First-principles data

compound & case & theory & remark & intersite spread in the chemical shift of the O 1s photoelectron binding energy (1σ, 23 sites) [eV] \\
\hline
non-crystalline In–Ga–Zn oxide with [In]:[Ga]:[Zn] = 10:1:1 & O atom (of those within 4 Å) whose 1s level changes most at an O vacancy holding one H (charge -1; with two electrons trapped on metals) & LAK ΔSCF on r²SCAN geometries & not checked against measurements; a learned potential made the glass; most sites may ionize in a larger cell; some sites aren't minima in HSE06; some sites include a lasting rearrangement of the glass; most sites are probably less stable than at charge +1 & 0.36 \\